Calculated properties

Zr6CN5 (C2/m, No. 12) / DFT-PBE / volume per atom: 12.3 Å^3/atom
Heusler MnCo2Sb (Fm-3m, No. 225) / MACE-MPA-0 (machine-learned potential) / volume per atom: 13.5 Å^3/atom